First-principles data

HSE06 gives Mo2V (space group No. 11) a mean density of states in a window of roughly ±0.2 eV centred on EF of 0.489 states/eV per atom.
r²SCAN+rVV10 gives Ni2SiSr (space group No. 59) a mean density of states in a window of roughly ±0.2 eV centred on EF of 0.362 states/eV per atom.
optB86b-vdW predicts that Si6V2W (001) (space group No. 21) (12.7 Å film) has a mean density of states in a window of roughly ±0.2 eV centred on EF of 0.618 states/eV per atom, a spin polarisation near the Fermi level of -12.41 % and a largest single-site spin moment (m_max) of 0.840 Bohr magnetons.
PBEsol predicts that the (010) surface of Sr3Mg2Au3Sn (space group Amm2) (13.5 Å film) has a mean density of states in a window of roughly ±0.2 eV centred on EF of 0.652 states/eV per atom.
r²SCAN+SOC predicts that the (110) surface of Ag2Cu7 (space group I4/mmm) (5.8 Å film) has a mean density of states in a window of roughly ±0.2 eV centred on EF of 0.280 states/eV per atom.
HSE06 predicts that AlNNiO (101) (space group No. 129) (9.4 Å film) has a mean density of states in a window of roughly ±0.2 eV centred on EF of 0.120 states/eV per atom.
PBEsol predicts that GeMnZr (010) (space group No. 62) (3.7 Å film) has a mean density of states in a window of roughly ±0.2 eV centred on EF of 0.988 states/eV per atom, a spin polarisation near the Fermi level of -39.09 % and a largest single-site spin moment (m_max) of 3.069 Bohr magnetons.
LDA predicts that Ag4Cu (space group R-3m) has a mean density of states in a window of roughly ±0.2 eV centred on EF of 0.274 states/eV per atom.